According to PBEsol+DMFT, a neutral Mn-on-Au antisite (site 3 of 4) in MnAu9Ag2 [P4/mmm] (24-atom cell) (remark: not the ground state) has a largest lasting moment of a d shell in the paramagnet of 3.943 μB and a largest instantaneous moment of a d shell of 4.021 μB.
According to PBEsol+DMFT, VCoSi [#166] has a largest lasting moment of a d shell in the paramagnet of 0.288 μB and a largest instantaneous moment of a d shell of 1.942 μB.
At the PBEsol+DMFT level, a neutral missing Fe atom in WMnFe4 [#216] (24-atom cell) shows a largest lasting moment of a d shell in the paramagnet of 3.411 μB and a largest instantaneous moment of a d shell of 3.612 μB.
According to PBEsol+DMFT, Mn2VS4 [C2/m] has a largest lasting moment of a d shell in the paramagnet of 4.119 μB and a largest instantaneous moment of a d shell of 4.218 μB.
At the PBEsol+DMFT level, Ag2NiO2 [R-3m] (remark: doubtful: the run may have ended in a false, metastable or unconverged electronic or spin state) shows a largest lasting moment of a d shell in the paramagnet of 0.932 μB and a largest instantaneous moment of a d shell of 1.456 μB.
According to PBEsol+DMFT, a Cu-on-Co substitution (site 8 of 8) in Ir3Rh5Co8 [#156] (12.5% Cu) has a largest lasting moment of a d shell in the paramagnet of 1.061 μB and a largest instantaneous moment of a d shell of 1.736 μB.
According to PBEsol+DMFT, the (11-20) surface plane of CrTiSiN [#160] (7.2 Å film) has a largest lasting moment of a d shell in the paramagnet of 3.744 μB and a largest instantaneous moment of a d shell of 3.933 μB.
At the PBEsol+DMFT level, the (001) surface of MoCo8 [I4/mmm] (3.5 Å film) shows a largest lasting moment of a d shell in the paramagnet of 0.939 μB, a largest instantaneous moment of a d shell of 1.845 μB and a mass enhancement of the quasiparticles of 2.850.
According to PBEsol+DMFT, Hf3Ta3Zr2V [#146] has a largest lasting moment of a d shell in the paramagnet of 0.458 μB, a largest instantaneous moment of a d shell of 1.919 μB and a mass enhancement of the quasiparticles of 1.074.
At the PBEsol+DMFT level, CuAgCl8 [C2] shows a largest lasting moment of a d shell in the paramagnet of 0.007 μB and a largest instantaneous moment of a d shell of 0.130 μB.
At the PBEsol+DMFT level, TiMnO4 [#13] (remark: not the ground state) shows a largest lasting moment of a d shell in the paramagnet of 2.924 μB and a largest instantaneous moment of a d shell of 3.124 μB.
According to PBEsol+DMFT, TiCo7 [#225] has a largest lasting moment of a d shell in the paramagnet of 0.655 μB and a largest instantaneous moment of a d shell of 1.641 μB.
According to PBEsol+DMFT, Cd4MnSe4Te [#82] has a largest lasting moment of a d shell in the paramagnet of 4.816 μB and a largest instantaneous moment of a d shell of 4.836 μB.
According to PBEsol+DMFT, SrCrF4 [#140] has a largest lasting moment of a d shell in the paramagnet of 3.925 μB and a largest instantaneous moment of a d shell of 3.953 μB.
At the PBEsol+DMFT level, Ga substituting for Si in Fe5Al2Si [Fmmm] (1 in 4) shows a largest lasting moment of a d shell in the paramagnet of 2.051 μB and a largest instantaneous moment of a d shell of 2.424 μB.
At the PBEsol+DMFT level, ZnCrPO5 [#2] shows a largest lasting moment of a d shell in the paramagnet of 2.916 μB and a largest instantaneous moment of a d shell of 3.047 μB.
At the PBEsol+DMFT level, CrTaC2 [#123] shows a largest lasting moment of a d shell in the paramagnet of 1.686 μB and a largest instantaneous moment of a d shell of 2.414 μB.
According to PBEsol+DMFT, Co5PdNi6 [#65] has a largest lasting moment of a d shell in the paramagnet of 1.277 μB, a largest instantaneous moment of a d shell of 1.759 μB and a mass enhancement of the quasiparticles of 2.834.
At the PBEsol+DMFT level, RhPdZnAl [P4mm] shows a largest lasting moment of a d shell in the paramagnet of 0.000 μB, a largest instantaneous moment of a d shell of 1.070 μB and a mass enhancement of the quasiparticles of 1.045.
At the PBEsol+DMFT level, a Pd-on-Bi substitution (5-fold site) in HP-Bi2O3 (12.5% Pd) shows a largest lasting moment of a d shell in the paramagnet of 0.770 μB and a largest instantaneous moment of a d shell of 1.198 μB.
According to PBEsol+DMFT, C substituting for N (site 4 of 6) in TiVW4N6 [Pm] (1 in 12) has a largest lasting moment of a d shell in the paramagnet of 0.205 μB and a largest instantaneous moment of a d shell of 1.729 μB.
According to PBEsol+DMFT, the (0001) surface plane of Li2NiO2 [#164] (14.8 Å film) has a largest lasting moment of a d shell in the paramagnet of 1.891 μB and a largest instantaneous moment of a d shell of 1.918 μB.
At the PBEsol+DMFT level, CrWTiHf2N5 [Imm2] shows a largest lasting moment of a d shell in the paramagnet of 2.121 μB and a largest instantaneous moment of a d shell of 2.648 μB.
According to PBEsol+DMFT, a P-on-N substitution (site 2 of 3) in Ti6V2CN3 [#8] (16.7% P) has a largest lasting moment of a d shell in the paramagnet of 0.463 μB and a largest instantaneous moment of a d shell of 1.952 μB.
At the PBEsol+DMFT level, Ag2NiGaF8 [#65] shows a largest lasting moment of a d shell in the paramagnet of 1.902 μB and a largest instantaneous moment of a d shell of 1.928 μB.
At the PBEsol+DMFT level, a Zn-on-Ge substitution in L12 Ni3Ge (1 in 8) shows a largest lasting moment of a d shell in the paramagnet of 0.122 μB and a largest instantaneous moment of a d shell of 1.004 μB.
At the PBEsol+DMFT level, W3VS7Te [#156] shows a largest lasting moment of a d shell in the paramagnet of 0.673 μB and a largest instantaneous moment of a d shell of 1.924 μB.
According to PBEsol+DMFT, TiTaCo2Al4 [#99] has a largest lasting moment of a d shell in the paramagnet of 0.223 μB, a largest instantaneous moment of a d shell of 1.640 μB and a mass enhancement of the quasiparticles of 1.255.
At the PBEsol+DMFT level, Mn2Fe2NiPd2 [#107] shows a largest lasting moment of a d shell in the paramagnet of 3.423 μB and a largest instantaneous moment of a d shell of 3.614 μB.
According to PBEsol+DMFT, Fe2P2O7 [#14] has a largest lasting moment of a d shell in the paramagnet of 3.880 μB and a largest instantaneous moment of a d shell of 3.896 μB.
At the PBEsol+DMFT level, the (110) surface of WPd2Ag [P4/mmm] (3.9 Å film) shows a largest lasting moment of a d shell in the paramagnet of 0.020 μB, a largest instantaneous moment of a d shell of 0.729 μB and a mass enhancement of the quasiparticles of 1.017.
According to PBEsol+DMFT, linzhiite (FeSi2) has a largest lasting moment of a d shell in the paramagnet of 0.191 μB and a largest instantaneous moment of a d shell of 1.573 μB.